Simulation summary

crystal	space group	case	theory	surface energy γ [J m-2]
LaIr2Al9 intermetallic	#141	(112) face	r²SCAN	1.18
manganese iron silicide (MnFe3Si4)	#146	(2-1-13) face	r²SCAN	2.08